Simulation summary

- GeH$_{4}$ on non-crystalline HfO$_{2}$ with 6.7 F per nm², molecular adsorption, coverage 0.84 nm⁻²: ωB97M-V//r2SCAN+rVV10 (remark: not checked against measurements; one small patch, and a learned potential made the glass; the surface is metastable, as it has a lower form) ΔE$_{ads}$ (negative means binding) -0.54 eV
- Al(CH$_{3}$)$_{3}$ on the (110) surface of molybdenum precovered with 5.3 chlorine atoms per nm², cell cross-section 1.12 nm^2: rev-vdW-DF2 (remark: this method missed its lab check on clean surfaces; an adsorbed state may be short-lived) binding energy to the surface (negative if bound) -1.17 eV, adsorption energy difference from the bare surface (positive if weaker) 0.68 eV
- CO(ads) on (Al,Ni)-terminated NiAl(110) with preadsorbed Al (12.8 nm⁻²), cell cross-section 0.94 nm^2: rev-vdW-DF2 (remark: this method missed its lab check on clean surfaces; the surface itself rearranges) binding energy to the surface (negative if bound) -0.77 eV, adsorption energy difference from the bare surface (positive if weaker) 0.52 eV
- SiH3Cl adsorbed on Si-terminated C54-TiSi2(111) precovered with 4.4 CH3CH(CH3)O per nm², 1.36 nm² cell: r2SCAN+rVV10//rev-vdW-DF2 (remark: the same calculation in rev-vdW-DF2 missed its lab check on clean surfaces; the surface itself rearranges; the layer rearranges into a lower form than its reference; an adsorbed state may be short-lived; the search may have missed a lower arrangement of the layer) binding energy to the surface (negative if bound) -0.21 eV
- SiH$_{2}$I$_{2}$ on the Ni/Si-terminated (111) surface of NiSi at an initial PF$_{3}$ coverage of 2.6 nm⁻², cell cross-section 1.16 nm^2: rev-vdW-DF2 (remark: this method missed its lab check on clean surfaces; it may split as it lands) binding energy to the surface (negative if bound) -0.46 eV
- Ru(C6H6)(chd) adsorbed on Ru(10-15) precovered with 1.2 chd per nm², 1.69 nm² cell, chd: 1,3-cyclohexadiene: r2SCAN+rVV10//rev-vdW-DF2 (remark: the same calculation in rev-vdW-DF2 missed its lab check on clean surfaces; an adsorbate's ring lies on the surface, and has nearly left its metal) binding energy to the surface (negative if bound) -3.75 eV
- dicobalt hexacarbonyl tert-butylacetylene adsorbed on hydroxylated β-Ga2O3(010), with 5.8 terminal OH and 5.8 bridging OH per nm², coverage 0.73 per nm², intact: ωB97M-V//r2SCAN+rVV10 (remark: not checked against measurements) ΔE$_{ads}$ (negative means binding) -1.00 eV
- SiHCl$_{3}$ on PF$_{3}$-precovered (2.9 nm⁻²) Ni-terminated δ-Ni$_{2}$Si(100), b<a<c, cell cross-section 1.05 nm^2: RPBE//rev-vdW-DF2 (remark: the same calculation in rev-vdW-DF2 missed its lab check on clean surfaces; the layer rearranges into a higher form than its reference, and a lower one may exist; an adsorbed state may be short-lived; it may split as it lands) binding energy to the surface (negative if bound) 0.17 eV, adsorption energy difference from the bare surface (positive if weaker) 0.79 eV
- SiMe3Cl adsorbed on fluorinated bixbyite Y2O3(111), with 9.3 F per nm², coverage 0.52 per nm², intact: rev-vdW-DF2//r2SCAN+rVV10 (remark: not checked against measurements; one of several forms of this termination; at best metastable, as a reacted form is lower in r2SCAN+rVV10) ΔE$_{ads}$ (negative means binding) -0.51 eV
- PH$_{3}$ on the As-dimer-terminated GaAs(100)-(2×2) surface with one H on each dimer, molecular adsorption, coverage 0.78 nm⁻²: ωB97M-V//r2SCAN+rVV10 (remark: not checked against measurements) ΔE$_{ads}$ (negative means binding) -0.37 eV
- Hf(NEtMe)4 adsorbed on bare wurtzite ZnO(10-10), molecular adsorption, coverage 0.54 nm⁻²: RPBE-D3//r2SCAN+rVV10 (remark: not checked against measurements) ΔE$_{ads}$ (negative means binding) -3.77 eV
- PH$_{3}$/β-Si$_{3}$N$_{4}$(10$\bar{1}$0) adsorption system, bare surface, molecular adsorption, coverage 0.76 nm⁻²: HSE06-D3//r2SCAN+rVV10 (remark: not checked against measurements) ΔE$_{ads}$ (negative means binding) -1.44 eV
- O$_{2}$ on fluorinated monoclinic ZrO$_{2}$(001) with F_br at 7.5 nm⁻², molecular adsorption, coverage 0.93 nm⁻²: HSE06-D3//r2SCAN+rVV10 (remark: not checked against measurements) ΔE$_{ads}$ (negative means binding) -0.18 eV
- O$_{2}$ on anatase TiO$_{2}$(001) after fluorination, bearing 4.7 terminal F per square nanometre, molecular adsorption, coverage 0.78 nm⁻²: ωB97M-V//r2SCAN+rVV10 (remark: not checked against measurements; the real surface's reconstruction is left out) ΔE$_{ads}$ (negative means binding) -0.16 eV
- AlCl3 adsorbed on the PF3-precovered (3.0 nm⁻²), Al/Rh-terminated RhAl(110) surface, 1.01 nm² cell: optB88-vdW//rev-vdW-DF2 (remark: the same calculation in rev-vdW-DF2 missed its lab check on clean surfaces) binding energy to the surface (negative if bound) -1.94 eV
- SiH$_{2}$Cl$_{2}$ on chlorinated α-Al$_{2}$O$_{3}$(0001) (5.1 nm⁻² terminal Cl, 5.1 nm⁻² bridging OH), molecular adsorption, coverage 0.73 nm⁻²: r2SCAN+rVV10 (remark: not checked against measurements) ΔE$_{ads}$ (negative means binding) -0.20 eV
- TiCpCl3 adsorbed on Al-terminated γ-TiAl(110) precovered with 6.6 H per nm², cell cross-section 1.37 nm^2: rev-vdW-DF2 (remark: this method missed its lab check on clean surfaces; the layer rearranges into a lower form than its reference) binding energy to the surface (negative if bound) -1.76 eV
- H$_{2}$O on θ-CuAl$_{2}$(101), Al/Cu termination: rev-vdW-DF2 (remark: this method missed its lab check) binding energy to the surface (negative if bound) -0.56 eV
- SiH$_{3}$Cl on tetragonal WSi$_{2}$(112), Si-terminated, precovered with N(CH$_{3}$)$_{2}$ (4.0 nm⁻²), cell cross-section 1.24 nm^2: r2SCAN+rVV10//rev-vdW-DF2 (remark: the same calculation in rev-vdW-DF2 missed its lab check on clean surfaces) binding energy to the surface (negative if bound) -0.33 eV, adsorption energy difference from the bare surface (positive if weaker) 0.01 eV
- Hf(NMe2)4 adsorbed on InP(100)-(2×2), ending in P dimers with one H each, coverage 0.72 per nm², intact: r2SCAN+rVV10 (remark: not checked against measurements) ΔE$_{ads}$ (negative means binding) -1.02 eV
- Zr(NMe2)4 adsorbed on bare Ti(0001), coverage 0.84 per nm², intact: rev-vdW-DF2 (remark: the same calculation in r2SCAN+rVV10 missed its lab check; the program warned about an electronic state; may include a change of the slab's magnetic state; at best metastable, as a reacted form is lower in r2SCAN+rVV10) ΔE$_{ads}$ (negative means binding) -3.61 eV
- HNMe2 adsorbed on GaN(10-10), with one F on each top Ga and one H on each top N, molecular adsorption, coverage 1.01 nm⁻²: HSE06-D3//r2SCAN+rVV10 (remark: not checked against measurements) ΔE$_{ads}$ (negative means binding) -0.96 eV
- RhCl(CO)$_{2}$ on the (211) surface of rhodium precovered with 5.6 aluminum atoms per nm², cell cross-section 1.07 nm^2: r2SCAN+rVV10//rev-vdW-DF2 (remark: the same calculation in rev-vdW-DF2 missed its lab check on clean surfaces; a ligand is bound by another atom than usual; an adsorbed state may be short-lived; it may split as it lands; the slab's lower magnetic state isn't used) binding energy to the surface (negative if bound) -4.84 eV, adsorption energy difference from the bare surface (positive if weaker) 0.08 eV
- NH3 adsorbed on Al-terminated Ni2Al3(10-11): RPBE//rev-vdW-DF2 (remark: the same calculation in rev-vdW-DF2 missed its lab check) binding energy to the surface (negative if bound) -0.77 eV
- SiCl2 adsorbed on Ru/Si-terminated CsCl-type RuSi(110) precovered with 14.4 Si per nm², 0.97 nm² cell: RPBE//rev-vdW-DF2 (remark: the same calculation in rev-vdW-DF2 missed its lab check on clean surfaces; the surface itself rearranges) binding energy to the surface (negative if bound) -1.03 eV, adsorption energy difference from the bare surface (positive if weaker) 0.79 eV
- SiF$_{2}$I$_{2}$ adsorbed on Si-terminated ZrSi$_{2}$(021) (axes c < a < b): rev-vdW-DF2 (remark: this method missed its lab check; some starts fell apart, so it may be short-lived) binding energy to the surface (negative if bound) -0.61 eV, ΔE$_{form}$ (ref. HF(g), SiH$_{4}$(g), HI(g), H$_{2}$(g)) -4.37 eV
- MeOH adsorbed on a free monolayer of MoSe2, coverage 0.66 per nm², intact: HSE06-D3//r2SCAN+rVV10 (remark: not checked against measurements) ΔE$_{ads}$ (negative means binding) -0.28 eV
- adsorbed Co(CH$_{2}$CHCH$_{2}$)(CO)$_{3}$ on Si-terminated CoSi$_{2}$(111) carrying 8.1 pre-adsorbed Cl per nm², cell cross-section 1.49 nm^2: rev-vdW-DF2 (remark: this method missed its lab check on clean surfaces; the surface itself rearranges) binding energy to the surface (negative if bound) -0.42 eV, adsorption energy difference from the bare surface (positive if weaker) 0.14 eV
- acetylacetone (enol) adsorbed on α-cristobalite SiO2(101) with 4.9 NH2 per nm², molecular adsorption, coverage 0.61 nm⁻²: HSE06-D3//r2SCAN+rVV10 (remark: not checked against measurements; the surface is metastable, as it has a lower form) ΔE$_{ads}$ (negative means binding) -0.68 eV
- atomic N adsorbed on hydroxylated MgO(111), with 13.1 bridging OH per nm², adsorbate density 1.09 nm^-2: HSE06-D3//r2SCAN+rVV10 (remark: not checked against measurements; at best metastable, as a reacted form is lower in r2SCAN+rVV10) ΔE$_{ads}$ (negative means binding) -0.09 eV, E(adsorbate/surface) − E(surface) − ½E(N$_{2}$) 4.82 eV
- Sc(Me-amd)3 adsorbed on Al/Sc-terminated Al3Sc(111) precovered with 10.3 Sc per nm², 2.03 nm² cell, Me-amd: N,N'-dimethylacetamidinate: r2SCAN+rVV10//rev-vdW-DF2 (remark: the same calculation in rev-vdW-DF2 missed its lab check on clean surfaces; the surface itself rearranges) binding energy to the surface (negative if bound) -7.13 eV, adsorption energy difference from the bare surface (positive if weaker) -4.40 eV
- SiH(NMe2)3 adsorbed on bare Al(111), coverage 0.91 per nm², intact: vdW-DF2 (remark: the same calculation in r2SCAN+rVV10 missed its lab check) ΔE$_{ads}$ (negative means binding) -0.61 eV